According to r2SCAN meta-GGA, ZrW (Cmmm) has a DOS within ~0.2 eV of EF of 1.165 states/eV per atom, an average Fermi velocity of 5.264 10⁵ m/s, a Voigt–Reuss–Hill shear modulus of 47.58 GPa, a Hill-averaged Young's modulus of 130.8 GPa, a Poisson's ratio from the Hill-averaged bulk and shear moduli of 0.375 and a longitudinal acoustic velocity (polycrystalline average) of 4.379 km/s.
According to r2SCAN meta-GGA, a free-standing 2D crystal of TaTe2 (+4.5% equibiaxial in-plane strain) has a DOS within ~0.2 eV of EF of 0.925 states/eV per atom, an E_strain of 48.86 meV atom⁻¹ and an average in-plane stress σ2D (+ tensile, − compressive) of 4.025 N/m.
At the r2SCAN meta-GGA level, Ba2NbSnO6 (P4/mmm) (+1.5% biaxial strain in the (001) plane) shows a DOS within ~0.2 eV of EF of 0.107 states/eV per atom.
At the r2SCAN meta-GGA level, PtNi3SiGe3 (Pm) (-2.4% strain applied along the [001] axis) shows a DOS within ~0.2 eV of EF of 0.285 states/eV per atom.
At the DFT (PBEsol) level, CsCu4Se3 (P4/mmm) shows a DOS within ~0.2 eV of EF of 0.415 states/eV per atom.
At the DFT (PBEsol) level, hexagonal close-packed Ru shows a DOS within ~0.2 eV of EF of 0.791 states/eV per atom, an average Fermi velocity of 6.595 10⁵ m/s and a Tm of 2677 K. Experiment gives it a melting point of 2333 °C.
At the DFT (PBEsol) level, CdGeP2 (R3m) ((0001) in-plane biaxial strain of +1.5%) shows a DOS within ~0.2 eV of EF of 0.248 states/eV per atom, an E_strain of 3.570 meV atom⁻¹ and a mean in-plane stress (negative in compression) of 1.752 GPa.
At the DFT (PBE) level, WC-type MoP ((0001) in-plane biaxial strain of -1%) shows a DOS within ~0.2 eV of EF of 0.393 states/eV per atom, an average Fermi velocity of 6.151 10⁵ m/s, an E_strain of 3.566 meV atom⁻¹ and a mean in-plane stress (negative in compression) of -3.767 GPa.
According to DFT-LDA, NiCu3 (Cmmm) has a DOS within ~0.2 eV of EF of 0.504 states/eV per atom and an average Fermi velocity of 5.525 10⁵ m/s.
According to r2SCAN meta-GGA, rock-salt GaTe (Fm-3m) has a DOS within ~0.2 eV of EF of 0.395 states/eV per atom and an average Fermi velocity of 11.38 10⁵ m/s.
According to DFT-LDA, Co6Cu (R-3m) has a DOS within ~0.2 eV of EF of 1.071 states/eV per atom, a spin polarization around the Fermi energy of -64.31 % and a largest atomic spin magnetic moment of 1.553 Bohr magnetons.
At the WC level, a free-standing 2D crystal of ZrSnSe4 (uniaxial Δa/a0 = +1% at fixed transverse dimensions, with a the shortest lattice vector) shows a DOS within ~0.2 eV of EF of 0.207 states/eV per atom.